| Crystal | Symmetry | Case | Functional | Remark | Formation energy [eV atom⁻¹] | lab value |
|---|---|---|---|---|---|---|
| La3Pd2Ag | R-3c | - | SevenNet-0 (machine-learned potential) | - | -0.60 | - |
| Hf2TaGe2 | P4/mbm | - | GAM | doubtful: it includes the strain energy of another functional's geometry | -0.65 | - |
| Co4RhNiAl6 | Imm2 | - | HSE06 | doubtful | -0.71 | - |
| Ni2CuAl2 | P3m1 | - | r²SCAN+rVV10 | - | -0.32 | - |
| magnesium nitride (Mg3N2) | P63/mmc | - | PBEsol | - | -0.75 | Mg3N2 (Ia-3): formation enthalpy -110.7 kcal/mol (from heat of explosion of lead azide-metal powder mixtures, explosion calorimetry) |
| YScTi2V2Ir4 | C222 | - | LDA | - | -0.61 | - |
| Zr2GaSeS3 | C2/m | - | r²SCAN | doubtful: it includes the strain energy of another functional's geometry | -1.40 | - |
| Ba3As2O2Se6 | P-3m1 | - | LDA | doubtful: it includes the strain energy of another functional's geometry | -1.28 | - |
| Zr3TiW2Si4 | Amm2 | - | r²SCAN | - | -0.74 | - |
| NbCoP | P-62m | - | PET-OMat-S (machine-learned potential) | - | -0.82 | - |
| Cd2PbGeP4 | I-4 | - | r²SCAN | - | -0.07 | - |
| NiTa2F12 | P-1 | sheet, 1L nanosheet | rVV10 | - | -3.03 | - |